SrFeTeO6 in C2 by r2SCAN+U → Fe-site μ_spin magnitude (incl. SOC) 3.40 Bohr magnetons, net spin magnetisation including spin-orbit coupling 4.00 μB per formula unit